Calculated properties

We ran r2SCAN with semicore states on an O atom (bonded to 4 Zn at 1.92 to 1.97 Å) in amorphous oxide of In and Zn in the atomic ratio 1:5 (defect-free, quenched sample 4) (remark: such values missed their lab check; a learned potential made the glass) and found that its nuclear quadrupole coupling constant C_Q of ¹⁷O is 1.57 MHz. We ran LAK on r2SCAN+rVV10 geometries on P-3m1 HfS2 doped with 3.1×10^20 cm^-3 V on Hf sites (2.08% substitution) (bulk layered crystal, periodic array of neutral dopants, at the undoped r2SCAN+rVV10 lattice, no spin-orbit coupling) (remark: not checked against measurements) and found that its rms electron–defect scattering matrix element of the dopant multiplied by supercell volume Ω, for q = 1.00 Å⁻¹ at 0.00 eV from the conduction band edge is 26 eV Å³. We ran binary-encounter-Bethe (BEB) theory on Hartree-Fock orbitals with an ωB97M-V threshold on gaseous SiMe(CF3) (name: methyl(trifluoromethyl)silicon) (remark: this method missed its lab check) and found that its peak electron-impact total ionization cross section (TICS) is 9.95 Å². When a suspended (101)-oriented film, 0.75 nm in thickness, of tetragonal CuAl2 in I4/mcm (12 atomic layers, both faces Al-terminated and cut 0.34 Å above the next Cu layer, with 4.3 N atoms/nm² adsorbed in an ordered layer on the top face) is calculated with r2SCAN (remark: partly reconstructed from the ideal cut), the relaxed interlayer spacing d_1,2 (layers numbered from the top) is 0.223 angstrom, the optimized spacing between atomic layers 2 and 3 counted from the top surface (negative since the layers have crossed) is -0.427 angstrom and the relaxed interlayer spacing d_3,4 (layers numbered from the top) is 2.269 angstrom. We ran HSE06 on r2SCAN+rVV10 geometries on beryllium and germanium co-doped AlN, rocksalt phase, at 8.33% and 8.33% of the cation sites, respectively (stress-free, one quasi-random Al40Be4Ge4N48 cell) (remark: not checked against measurements) and found that its valence band offset relative to the wurtzite phase (anion-aligned) is 0.52 eV and its conduction band minimum relative to that of the wurtzite phase, anion-aligned is 0.09 eV. We ran PBEsol on Ni at the Σ3 (112)[1-10] symmetric tilt grain boundary in fcc Al (one solute atom per 0.78 nm²) (remark: the same calculation in r2SCAN missed its lab check; may depend on the cell's size) and found that its lowest segregation energy, referenced to a substitutional site in bulk Al (negative values favour segregation) is -0.67 eV. We ran harmonic transition-state theory on RPBE//rev-vdW-DF2 on the reaction hfac* + H2O* → Hhfac* + OH* on Rh(100) (Hhfac: hexafluoroacetylacetone (enol), hfac: hexafluoroacetylacetonate) and found that its log10 of the reverse rate constant in s⁻¹ at 300 °C, per site at unit coverages is 10.2. We ran transition-state theory with Eckart tunneling on PW6B95-D3(BJ)//ωB97X-D3(BJ) on gas-phase ligand exchange between SiH2F2 and BH3 to form SiH3F and BH2F (remark: not checked against measurements) and found that its log10 of the high-pressure-limit rate constant (cm³ molecule⁻¹ s⁻¹) at 100 °C is -18.7, its log10 of the high-pressure-limit rate constant (cm³ molecule⁻¹ s⁻¹) at 200 °C is -17.5, its log10 of the high-pressure-limit rate constant (cm³ molecule⁻¹ s⁻¹) at 300 °C is -16.7 and its log10 of the high-pressure-limit rate constant (cm³ molecule⁻¹ s⁻¹) at 400 °C is -16.2.